Calculated properties

Task: estimate the r2SCAN meta-GGA result for the (11-20) surface of Mg2Zn3S3Te2 (R3m) (4.1 Å film).
Answer: specific surface energy 0.34 J m⁻²

Task: estimate the MACE-MPA-0 (machine-learned potential) result for Li8Be4Sn3Ge (P-43m).
Answer: VRH shear modulus G 37.16 GPa, E_Hill 89.15 GPa, maximum zone-centre phonon frequency ω_max of the modelled cell 418.6 cm⁻¹, formation energy referenced to the F-43m phases of Li2BeSn and Li2BeGe 3.148 meV per atom, isotropic Poisson ratio (VRH) 0.200 and longitudinal sound speed in the polycrystalline material 5.051 km s⁻¹

Q: What does SevenNet-l3i5 (machine-learned potential) give for TaIrCu2Ni2 (Imm2)?
A: The aggregate shear-wave velocity VS is 1.818 km s⁻¹ and the Debye temperature from elastic constants is 263.4 K.

Q: What does HISS give for Fe5Co3PdNi (110) (P4mm, #99) (5.7 Å thin film) (remark: doubtful: it includes the strain energy of another functional's geometry)?
A: The specific surface energy is 1.86 J m⁻².

Task: estimate the HSE06 hybrid DFT result for a neutral N vacancy (next to 1 Cr and 5 Ti) in Ti2CrCN2 (I4mm) (30-atom cell, from the pure elements) (remark: not the ground state; doubtful: it includes the strain energy of another functional's geometry).
Answer: formation energy E_f 2.66 eV

Q: What does PET-OMat-S (machine-learned potential) give for Fe3CoPtNi (P4mm)?
A: The VRH shear modulus G is 67.72 GPa, the E_Hill is 181.1 GPa, the elastic modulus C11 is 263.3 GPa, the elastic modulus C12 is 108.0 GPa, the elastic modulus C13 is 173.1 GPa and the elastic modulus C33 is 244.4 GPa.

Task: estimate the r2SCAN+D3(BJ)-ATM+SOC result for Si substituting for Al in V3W2Al (P4/mmm) (1 in 4) (remark: doubtful: the average over energy may be far from the value at the Fermi level itself, and can even change the other way).
Answer: N(E) within ~0.4 eV of EF 0.739 states/eV per atom

Q: What does DFT-LDA give for As-site Te (site 7 of 7) in In5Ga2As7 (P1, #1) (1 out of 14) (remark: doubtful: it includes the strain energy of another functional's geometry)?
A: The energy of substitution is 0.35 eV.

Task: estimate the r2SCAN meta-GGA result for S-site Br (site 2 of 4) in Y5S7 (C2/m, #12) (1 out of 21).
Answer: a 12.92 Å, lattice parameter b 3.802 Å, lattice parameter c 11.62 Å, mean distance between the dopant and its 4 nearest neighbours 2.932 Å and volumetric strain based on volume per atom 0.654 %

Q: What does r2SCAN meta-GGA give for In substituting for Pd in La2Pd2O5 (P42/m) (1 in 8)?
A: The total spin moment per cell is 1 μB and the maximum local spin moment is 0.583 μB.

Q: What does HSE06 hybrid DFT give for RhCoP (100) (P4/nmm, #129) (14.0 Å thin film)?
A: The workfunction is 4.98 eV.

Q: What does DFT (PBEsol) give for IrRhCoCu (11-20) (P3m1, #156) (6.6 Å thin film)?
A: The net spin moment is 0.69 Bohr magnetons per atom.

Task: estimate the r2SCAN meta-GGA result for NiCuAl2 (Fm-3m, #225).
Answer: N(E) within ~0.4 eV of EF 0.228 states/eV per atom

Q: What does HISS give for the (101) surface of MgMo4Ir5 (P4/mmm) (11.0 Å film)?
A: The workfunction is 4.26 eV.

Q: What does rev-vdW-DF2 give for Ca2RhPt3 (R-3m, #166)?
A: The N(E) within ~0.4 eV of EF is 0.537 states/eV per atom.

Task: estimate the DFT (PBEsol) result for ordered Al0.8Ga0.2P0.6As0.4 (Cm, #8).
Answer: V/N 21.3 A^3/atom

Q: What does optPBE-vdW give for Ga-site Si in ordered In0.75Ga0.25Te0.25Se0.75 (R3m, #160) (1 out of 4) (remark: doubtful)?
A: The total spin moment per cell is 0.357 μB and the maximum local spin moment is 0.025 μB.

Task: estimate the HSEsol result for Ba2GeO4 (001) (I4/mmm, #139) (6.5 Å thin film).
Answer: computed minimum direct band gap 3.322 eV

Task: estimate the OFR2 result for GaB2 (P6/mmm, #191).
Answer: N(E) within ~0.4 eV of EF 0.171 states/eV per atom

Task: estimate the HSE06 hybrid DFT result for Be3ZnTe4 (P-43m).
Answer: V/N 23.9 A^3/atom

Q: What does HSEsol give for the (11-20) surface of ScPdGa (P-6m2) (10.9 Å film)?
A: The workfunction is 4.42 eV.

Q: What does MVS give for BaLaTi2O6 (P4/mmm, #123)?
A: The N(E) within ~0.4 eV of EF is 0.271 states/eV per atom.

Task: estimate the DFT (PBEsol) result for Al-site Sn (next to 4 Sb) in In4Al3As2Sb5 (Cm, #8) (1 out of 9).
Answer: energy of substitution 0.75 eV

Q: What does r2SCAN meta-GGA give for Ag3Au5Sn8 (C2/m, #12)?
A: The ΔHf is -0.06 eV/atom.

Task: estimate the HSE06 hybrid DFT result for Cu substituting for Cd (next to 3 S and 1 Se) in MgCd3S3Se (P1) (1 in 12).
Answer: computed largest Eg near the Fermi energy 1.077 eV, computed energy of the lowest unoccupied state relative to the highest occupied state 0.990 eV, total spin moment per cell 1 μB and maximum local spin moment 0.518 μB

Task: estimate the DD-RSH-CAM result for Sn-site B in Ca2SnO4 (Pbam, #55) (1 out of 4).
Answer: computed energy of the lowest unoccupied state relative to the highest occupied state 3.972 eV, total spin moment per cell 1 μB and maximum local spin moment 0.626 μB

Task: estimate the r2SCAN meta-GGA result for Sn-site Sb in ZnAl2SnO6 (R3, #146) (1 out of 4).
Answer: total spin moment per cell 1 μB and maximum local spin moment 0.189 μB

Q: What does rMS-RPBEl give for Si-site Ge in HfTa2WSi2 (Fmm2, #42) (1 out of 12) (remark: doubtful: it includes the strain energy of another functional's geometry)?
A: The energy of substitution is 0.60 eV.

Task: estimate the HSEsol result for LiSrBi (100) (Pnma, #62) (4.0 Å thin film) (remark: doubtful: the cells may differ in a second way, such as a distortion that only some of them made, so their differences needn't come from the stated change).
Answer: computed Eg 1.27 eV

Q: What does DFT (PBEsol) give for Co3PtPd2 (C2/m, #12)?
A: The net spin moment is 1.07 Bohr magnetons per atom.

Q: What does vdW-DF-C09 give for Co2Ag2Cu (11-20) (R3m, #160) (8.0 Å thin film)?
A: The N(E) within ~0.2 eV of EF is 1.042 states/eV per atom and the maximum local spin moment is 1.859 μB.

Q: What does DFT (PBEsol) give for CsMgBr3 (10-10) (P6_3/mmc, #194) (13.1 Å thin film)?
A: The specific surface energy is 0.09 J m⁻².